We ran RPBE//rev-vdW-DF2 on the reaction Ru(acac)2(CO)2* → Ru(CH3C(O)CHC(CH2)O)(acac)(CO)2* + H* on Ru(0001) precovered with 13.2 Al per nm² (1.59 nm² cell, acac: acetylacetonate) (remark: the surface itself rearranges; the search may have missed a lower arrangement of the layer; it binds differently on the clean surface) and found that its transition-state destabilization relative to the clean surface, both energies referenced to the gas (positive = less stable) is 0.77 eV.
We ran DFT-r2SCAN on B33 ZrNi (Cmcm) (structure optimized with r2SCAN, axes chosen so that b > c > a) (remark: the lattice has imaginary phonons at 295 K in one or more functionals) and found that its G/A (ballistic) across (001) is 0.400 ×10¹⁵ S/m², its G/A (ballistic) across (100) is 0.542 ×10¹⁵ S/m², its G/A (ballistic) across (010) is 0.450 ×10¹⁵ S/m², its G/A (ballistic) across (110) is 0.538 ×10¹⁵ S/m², its G/A (ballistic) across (101) is 0.518 ×10¹⁵ S/m² and its G/A (ballistic) across (011) is 0.404 ×10¹⁵ S/m².
We ran r2SCAN ΔSCF on r2SCAN+rVV10 geometries on a Mn atom (bonded to 5 C and Mn; one of 2 alike) of gaseous dimanganese decacarbonyl (Mn2(CO)10) (isolated molecule) (remark: its lab check passed, but lacked some of these elements; less sure for a transition metal in a compound) and found that its core-level Mn 2p3/2 binding-energy shift (relative to Mn bonded to 8 C in gaseous Mn(MeCp)(CO)3) is 0.81 eV, its initial-state part of the Mn 2p3/2 shift (relative to Mn bonded to 8 C in gaseous Mn(MeCp)(CO)3) is 1.12 eV and its final-state (screening) part of the Mn 2p3/2 shift (relative to Mn bonded to 8 C in gaseous Mn(MeCp)(CO)3) is -0.31 eV.
We ran harmonic transition-state theory on rev-vdW-DF2 on the reaction CF4* → CF3* + F* on Rh(111) (remark: this method missed its lab check on barriers) and found that its log10 of the rate constant of the forward reaction in s⁻¹ at 200 °C is -7.6, its log10 of the rate constant of the forward reaction in s⁻¹ at 300 °C is -3.9, its log10 of the rate constant of the forward reaction in s⁻¹ at 400 °C is -1.2, its base-10 logarithm of the per-site reverse rate constant in s⁻¹ at 300 °C and unit coverages is -5.2 and its log10 γ at 300 °C, γ = reaction probability per gas-surface collision is -17.3.
When the reaction C2H4* → 2 CH2* on Si-terminated MnP-type RhSi(011) (axes b < a < c) is calculated with r2SCAN+rVV10//rev-vdW-DF2 (remark: not checked against measurements), the reaction energy E_rxn, non-interacting separate adsorbates is 0.45 eV.
When gaseous [Sc(SiMe3)3]2 is calculated with PBE0-D3(BJ), the dipole moment of the molecule, μ is 0.07 D, the highest occupied molecular orbital eigenvalue, ε_HOMO is -5.26 eV, the computed HOMO-LUMO separation is 3.53 eV, the zero-point correction is 1755.1 kJ mol⁻¹, the S°(298 K) is 1142 J/(mol K) and the calculated harmonic wavenumber of the strongest IR absorption band is 852 cm⁻¹.
We ran transition-state theory on ωB97M-V//r2SCAN+rVV10 on the reaction O-H* + Hf(OiPr)4 → O-Hf(OiPr)3* + iPrOH (Hf(OiPr)4 = tetraisopropoxohafnium) at a full inhibitor layer of bis(dimethylamino)dimethylsilane (bound by SiMe2(NMe2)2 + H* → SiC4H12N* + C2H7N; 2.1 per nm²), less one molecule per cell, on amorphous SiO2 with 4.1×10¹⁴ OH/cm² (surface cell area 1.45 nm², p = 10 Pa) (remark: not checked against measurements; one patch of a glass that a learned potential made; the reference layer relaxed to a lower form; the separated products may be too high; the slab has a lower form; with estimated vibrations) and found that its Arrhenius activation energy for desorption of the gaseous product at 250 °C is 0.93 eV and its base-10 logarithm of the product desorption rate constant in s⁻¹ at 250 °C is 8.7.
When substitutional calcium in diamond (C) (charge state -2, free-carrier scattering neglected, defect concentration 1 × 10²⁰ cm⁻³) is calculated with HSE06 (partly with r2SCAN force constants) + T-matrix and Boltzmann transport (remark: the same calculation in r2SCAN missed its lab check on dopants that give free carriers; from a small supercell, whose images affect the defect strongly), the avg. phonon-defect scattering rate (ΔM only, f = 4 THz) is 0.25 ns⁻¹, the avg. phonon-defect scattering rate (ΔM only, f = 6 THz) is 1.6 ns⁻¹, the avg. phonon-defect scattering rate (ΔM only, f = 8 THz) is 7.5 ns⁻¹, the avg. phonon-defect scattering rate (ΔM only, f = 12 THz) is 140 ns⁻¹, the avg. phonon-defect scattering rate (ΔM only, f = 16 THz) is 130 ns⁻¹ and the avg. phonon-defect scattering rate (ΔM only, f = 24 THz) is 69 ns⁻¹.
We ran LAK ΔSCF on r2SCAN geometries on an O atom (bonded to 1 Nb at 1.94 Å and 2 Hf at 2.05 to 2.24 Å; bonded to the added Nb; 4.3 Å into the monoclinic HfO2(010) from the electrode's outer plane) at Nb on Hf's site (2.9 Å into the monoclinic HfO2(010) from the electrode's outer plane) in a stack of (010)-oriented monoclinic HfO2 between two (001)-oriented TiN electrodes with O added at an areal density of 3.7 nm⁻² (remark: atoms' shifts narrowly missed their lab check; one small model of the interface; the shift's zero is unsure by a few tenths of an eV) and found that its O 1s XPS chemical shift relative to the average binding energy 3–5.5 Å from the metal electrode in defect-free monoclinic HfO2(010) is -0.36 eV.
We ran r2SCAN (VASP) on Ge substituting for Ga at the (111) coherent twin boundary in GaP (F-43m) (rotation twin, q = +1) and found that its germanium Bader net charge at the nearest site to the fault plane is 0.7 e, its closest germanium–phosphorus contact at the position nearest the plane of the fault is 2.353 Å, its distance of the Ge atom from its nominal position when occupying the site nearest the fault plane is 0.01 Å, its net atomic charge of Ge from Bader analysis, far from the fault is 0.7 e, its shortest Ge–P bond length far from the fault is 2.351 Å and its off-center displacement of Ge far from the fault is 0.00 Å.
We ran transition-state theory on optB88-vdW//r2SCAN+rVV10 on the reaction MoCl5 → MoCl4* + Cl* at a full inhibitor layer of butylphosphonic acid (bound by BuPO3H2 + OH* → PC4H10O3* + H2O; 3.4 per nm²), less one molecule per cell, on amorphous TiO2 with 4.1×10¹⁴ OH/cm² (surface cell area 1.46 nm², p = 10 Pa) (remark: not checked against measurements; from a constrained structure, not a true saddle; one patch of a glass that a learned potential made; the reference layer relaxed to a lower form; with estimated vibrations) and found that its lg(k/s⁻¹) for the reaction starting from the adsorbed state, 400 °C is 2.9.
When a single gas-phase pair of neutral P and La atoms (lowest-energy electronic solution found, interaction potential in units of the bare nucleus–nucleus Coulomb energy) is calculated with scalar-relativistic r2SCAN (remark: not checked against measurements; r2SCAN's free La atom has a configuration that isn't the lowest in CCSD(T)), the screening function at r = 1 Å is 0.0125, the screening function at r = 1.1 Å is 0.00939, the screening function at r = 1.2 Å is 0.00688, the screening function at r = 1.3 Å is 0.00490, the screening function at r = 1.4 Å is 0.00337 and the screening function at r = 1.5 Å is 0.00223.